HISS run on C dangling bond (three Si back bonds) near the interface of SiO2 with the polar faces of 4H-SiC, 0.8 Å into the 4H-SiC from interface 2, the C face, (000-1), of 4H-SiC against SiO2, total charge -1, reaction: C-H + H in a bond of the channel → bare C + H2 (remark: one path at one site in one model; the same calculation in HSE06 missed its lab check) finished: energy of the initial state relative to the neutral dangling bond alone, H2 in the gas and an electron at the conduction edge of 4H-SiC = -0.94 eV, energy of the transition state relative to the neutral dangling bond alone, H2 in the gas and an electron at the conduction edge of 4H-SiC = 0.28 eV, energy of the final state relative to the neutral dangling bond alone, H2 in the gas and an electron at the conduction edge of 4H-SiC = -0.80 eV